First-principles data

Crystal & Case & Method & Remark & Result \\
\hline
Cu(111) (clean surface) & reaction EtI → I* + C2H5* (EtI = iodoethane), A = 0.88 nm², P = 10 Pa & transition-state theory on optB88-vdW//r²SCAN+rVV10 & r2SCAN+rVV10 missed its lab check on sticking probabilities & Arrhenius activation energy for reaction from the adsorbed state (250 °C) 0.29 eV; lg(k/s⁻¹) for the reaction starting from the adsorbed state, 250 °C 10.9; log10 of the back-reaction rate constant in s⁻¹ at 250 °C 5.2; log10 of the forward turnover frequency in s⁻¹ at 250 °C, neglecting the reverse reaction 4.2 \\
amorphous Al$_2$O$_3$ surface with an OH density of 7.2 nm⁻² & reaction O-H* + GaCl3 → O-GaCl2* + HCl, A = 1.11 nm², P = 10 Pa & transition-state theory on optB88-vdW//r²SCAN+rVV10 & r2SCAN+rVV10 missed its lab check on sticking probabilities; includes a surface proton's move; one patch of a glass that a learned potential made; other bonds change too; the saddle covers only part of the step; the slab has a lower form; with estimated vibrations & Arrhenius activation energy for reaction from the adsorbed state (250 °C) 1.25 eV; lg(k/s⁻¹) for the reaction starting from the adsorbed state, 250 °C -0.2 \\
amorphous SiO$_2$ surface with an OH density of 4.1 nm⁻² & reaction OH* + toluidine → C7H8N* + H2O (toluidine = p-toluidine), A = 1.45 nm², P = 10 Pa & transition-state theory on r²SCAN+rVV10 & this method missed its lab check on sticking probabilities; one patch of a glass that a learned potential made; the slab has a lower form & Arrhenius activation energy for reaction from the adsorbed state (250 °C) 1.62 eV; log10 of the forward prefactor in s⁻¹ at 250 °C, with the adsorbed state as the initial state 12.2; lg(k/s⁻¹) for the reaction starting from the adsorbed state, 250 °C -3.4; log10 of the back-reaction rate constant in s⁻¹ at 250 °C 2.2; log10 of the reactive sticking coefficient at 250 °C -11.9 \\
amorphous Si$_3$N$_4$ surface with 4.3 NH$_2$ nm⁻² and 4.3 NH nm⁻² & reaction N-H* + Ru(EtCp)2 → N-Ru(EtCp)* + EtCpH (Ru(EtCp)2 = bis(ethylcyclopentadienyl)ruthenium) at a full inhibitor layer of CF3COOH (bound by CF3COOH + NH2* → C2O2F3* + NH3; 3.4 per nm²), A = 1.16 nm², P = 10 Pa & transition-state theory on optB88-vdW//r²SCAN+rVV10 & not checked against measurements; its edge-sharing tetrahedra may be unusually reactive; one patch of a glass that a learned potential made; the slab has a lower form; with estimated vibrations & Arrhenius activation energy for reaction from the adsorbed state (250 °C) 3.79 eV; lg(k/s⁻¹) for the reaction starting from the adsorbed state, 250 °C -23.6; log10 of the back-reaction rate constant in s⁻¹ at 250 °C 2.6; log10 of the reactive sticking coefficient at 250 °C -33.7 \\
Ru(0001) (clean surface) & reaction RuO4 → RuO3* + O* at a full inhibitor layer of HCOOH (bound by HCOOH → CHO2* + ½ H2; 7.6 per nm²), less one molecule per cell,, A = 1.57 nm², P = 10 Pa & transition-state theory on rev-vdW-DF2//r²SCAN+rVV10 & not checked against measurements; its electronic state is in doubt; the inhibitors move aside, over an unknown barrier; with estimated vibrations & Arrhenius activation energy for reaction from the adsorbed state (250 °C) 1.06 eV; lg(k/s⁻¹) for the reaction starting from the adsorbed state, 250 °C 3.0; log10 of the back-reaction rate constant in s⁻¹ at 250 °C 7.3; log10 of the forward turnover frequency in s⁻¹ at 250 °C, neglecting the reverse reaction 3.0 \\
amorphous HfO2 with 6.7 OH per nm² & reaction CH3O3S* + H2O → MeSO3H + OH* at a full inhibitor layer of methanesulfonic acid (bound by MeSO3H + OH* → CH3SO3* + H2O; 4.2 per nm²), 1.19 nm² cell, gas at 10 Pa & transition-state theory on r²SCAN+rVV10 & this method missed its lab check on layers' densities and losses; a higher saddle may lie on the way; an upper limit; one patch of a glass that a learned potential made & Arrhenius activation energy for reaction from the adsorbed state (250 °C) 2.55 eV; log10 of the forward prefactor in s⁻¹ at 250 °C, with the adsorbed state as the initial state 13.2; lg(k/s⁻¹) for the reaction starting from the adsorbed state, 250 °C -11.4; log10 of the reactive sticking coefficient at 250 °C -19.3 \\
W(110) (clean surface) & reaction HfCp(NMe2)3 → C11H22HfN3* + H* (by C-H scission; HfCp(NMe2)3 = (cyclopentadienyl)tris(dimethylamido)hafnium) at a full inhibitor layer of ethanol (bound by EtOH → C2H5O* + ½ H2; 6.7 per nm²), less one molecule per cell,, A = 1.48 nm², P = 10 Pa & transition-state theory on r²SCAN+rVV10 & not checked against measurements; the inhibitors move aside, over an unknown barrier; the reference layer relaxed to a lower form; with estimated vibrations & Arrhenius activation energy for reaction from the adsorbed state (250 °C) 2.03 eV; log10 of the forward prefactor in s⁻¹ at 250 °C, with the adsorbed state as the initial state 8.2; lg(k/s⁻¹) for the reaction starting from the adsorbed state, 250 °C -11.4; log10 of the reactive sticking coefficient at 250 °C -23.8 \\
Mo(110) (clean surface) & reaction Mo(PhEt)2 → C16H19Mo* + H* (by C-H scission; Mo(PhEt)2 = bis(ethylbenzene)molybdenum) at a full inhibitor layer of (dimethylamino)trimethylsilane (bound by SiMe3(NMe2) → SiC5H14N* + ½ H2; 2.0 per nm²), less one molecule per cell,, A = 1.54 nm², P = 10 Pa & transition-state theory on r²SCAN+rVV10 & not checked against measurements; with estimated vibrations & Arrhenius activation energy for reaction from the adsorbed state (250 °C) 0.12 eV; log10 of the forward prefactor in s⁻¹ at 250 °C, with the adsorbed state as the initial state 13.1; lg(k/s⁻¹) for the reaction starting from the adsorbed state, 250 °C 11.9; log10 of the back-reaction rate constant in s⁻¹ at 250 °C 9.5 \\